DFT results

[the study of adsorption in HSE06 (starting from r2SCAN's structures)] In1 Na1 Sb1 in P-3m1, no. 164, (0001) slab: ΔE_ads(CO) at the HSE06 level = -0.08 eV
[the study of adsorption in HSE06 (starting from r2SCAN+rVV10's structures)] I4 Na1 Sb1 in C2/m, no. 12, (100) slab: ΔE_ads(CO) at the HSE06 level = -0.01 eV
[the study of adsorption in HSE06 (starting from r2SCAN's structures)] O5 Pb2 W1 in C2/m, no. 12, (110) slab: ΔE_ads(CO) at the HSE06 level = -0.07 eV, ΔE_ads(H2O) at the HSE06 level = -0.46 eV, HSE06 adsorption energy difference (CO minus H2O) = 0.39 eV
[the study of adsorption in HSE06 (starting from r2SCAN's structures)] Ag1 In1 Mg2 S4 in Pmn2_1, no. 31, (110) slab, slab: large: ΔE_ads(CO) at the HSE06 level = -0.43 eV
[the study of adsorption in HSE06 (starting from r2SCAN+rVV10's structures)] Cd2 Mg1 Te3 in Cc, no. 9, (010) slab: ΔE_ads(CO) at the HSE06 level = -0.36 eV